Computed values

r²SCAN run on RbLa₉Ir₄O₂₄ (rubidium lanthanum iridium oxide) in I4/m finished: SOC-corrected cohesive energy = 6.06 eV/atom
r²SCAN run on NaIrF₆ (sodium iridium fluoride) in C2/m finished: SOC-corrected cohesive energy = 3.69 eV/atom
r²SCAN+rVV10 run on PtP₂S₆ in R3 finished: SOC-corrected cohesive energy = 3.74 eV/atom
r²SCAN run on Nb-Pt-Al compound Nb₆PtAl in Pm3̄ finished: SOC-corrected cohesive energy = 6.22 eV/atom
r²SCAN+rVV10 run on C₁₀H₇O₅W in P1̄ finished: SOC-corrected cohesive energy = 5.40 eV/atom
r²SCAN run on Rb2Hf3OF12 in R-3m finished: SOC-corrected cohesive energy = 5.74 eV/atom
r²SCAN run on Ca-Pt-Zn compound CaPtZn₄ in F4̄3m finished: SOC-corrected cohesive energy = 2.64 eV/atom
r²SCAN run on Li₂HfS₃ (lithium hafnium sulfide) in C2/c finished: SOC-corrected cohesive energy = 4.71 eV/atom
r²SCAN+rVV10 run on C₂₄H₂₈Cl₄N₄O₄Pt in P1̄ finished: SOC-corrected cohesive energy = 4.67 eV/atom
r²SCAN run on Hf2ON2 in P1 finished: SOC-corrected cohesive energy = 7.36 eV/atom
r²SCAN run on TiNiIrAl in F-43m finished: SOC-corrected cohesive energy = 5.67 eV/atom
r²SCAN run on HfO2 in P21212 finished: SOC-corrected cohesive energy = 7.62 eV/atom; vs expt.: HfO2 (monoclinic, P21/c): cohesive energy 7.81 eV per atom (atomization enthalpy at 298 K, thermochemical cycle)